[r²SCAN] BaLaCu2Sb2 [P-3m1, #164] (remark: doubtful): basal-plane ρe-ph at 300 K = 83.59 μΩ cm, phonon-limited resistivity along the c axis at 300 K = 3055 μΩ cm, λe-ph = 0.443, electron MFP at 300 K = 2.941 nm
[GGA-PBEsol] Y3RuAl3Sn2 [P-62m], on the lattice of Sc3RuAl3Sn2: basal-plane ρe-ph at 300 K = 49.41 μΩ cm, phonon-limited resistivity along the c axis at 300 K = 40.37 μΩ cm, λe-ph = 0.307, electron MFP at 300 K = 6.598 nm
[r²SCAN] ScTiAuGa [P4mm, #99]: basal-plane ρe-ph at 300 K = 36.54 μΩ cm, phonon-limited resistivity along the c axis at 300 K = 53.02 μΩ cm, λe-ph = 0.438, electron MFP at 300 K = 3.468 nm
[GGA-PBEsol] Au2Ag2Al [I4/mmm], on the lattice of Pd2Ag2Al: basal-plane ρe-ph at 300 K = 3.691 μΩ cm, phonon-limited resistivity along the c axis at 300 K = 4.696 μΩ cm, λe-ph = 0.219, electron MFP at 300 K = 25.64 nm
[r²SCAN] LaCuP [P63/mmc]: basal-plane ρe-ph at 300 K = 48.55 μΩ cm, phonon-limited resistivity along the c axis at 300 K = 92.84 μΩ cm, λe-ph = 0.475, electron MFP at 300 K = 3.033 nm
[GGA-PBEsol] Mg7Ga [P-6m2]: basal-plane ρe-ph at 300 K = 10.94 μΩ cm, phonon-limited resistivity along the c axis at 300 K = 10.07 μΩ cm, λe-ph = 0.395, electron MFP at 300 K = 11.49 nm
[r²SCAN] HfNiC [P-62m, #189] (remark: doubtful): basal-plane ρe-ph at 300 K = 112.0 μΩ cm, phonon-limited resistivity along the c axis at 300 K = 41.66 μΩ cm, λe-ph = 0.159, electron MFP at 300 K = 10.57 nm
[r²SCAN] Hf2SnN MAX phase: basal-plane ρe-ph at 300 K = 14.10 μΩ cm, phonon-limited resistivity along the c axis at 300 K = 41.14 μΩ cm, λe-ph = 0.529, electron MFP at 300 K = 6.857 nm
[r²SCAN] HfZr2C2 [R-3m, #166], cell parameters taken from HfTi2C2: basal-plane ρe-ph at 300 K = 13.00 μΩ cm, phonon-limited resistivity along the c axis at 300 K = 19.28 μΩ cm, λe-ph = 0.169, electron MFP at 300 K = 14.05 nm
[r²SCAN] HfTiZnIn [P4mm, #99]: basal-plane ρe-ph at 300 K = 38.33 μΩ cm, phonon-limited resistivity along the c axis at 300 K = 112.8 μΩ cm, λe-ph = 0.638, electron MFP at 300 K = 3.230 nm
[r²SCAN] Sc3N2 [P-3m1, #164]: basal-plane ρe-ph at 300 K = 15.02 μΩ cm, phonon-limited resistivity along the c axis at 300 K = 85.82 μΩ cm, λe-ph = 0.214, electron MFP at 300 K = 9.982 nm
[r²SCAN] Ca3ZnAl3Sn2 [P-62m, #189]: basal-plane ρe-ph at 300 K = 50.23 μΩ cm, phonon-limited resistivity along the c axis at 300 K = 48.99 μΩ cm, λe-ph = 0.568, electron MFP at 300 K = 5.589 nm